Calculations on rhombohedral SrGeF (R3̄m) (shear strain of +4.5% between the [11̄00] and [112̄0] directions) with DFT (PBEsol) yield a mean electron effective mass of 0.07 electron masses.

Calculations on rhombohedral Pb₂STe (R3m) ((0001) plane strained biaxially by +1%) with DFT (PBEsol) (remark: doubtful) yield a mean electron effective mass of 0.13 electron masses.

With HSE06 hybrid DFT, we obtain for 6H-SiC (P63mc) (+3.6% shear strain between [11-20] and [1-100]) a mean electron effective mass of 0.47 electron masses. When unstrained SiC (6H, P63mc) is measured, the electron mass is 0.61 m_e.

Calculations on trigonal YGeTaO₆ (P312) ((0001) plane strained biaxially by -2%) with r2SCAN meta-GGA yield a mean electron effective mass of 0.74 electron masses.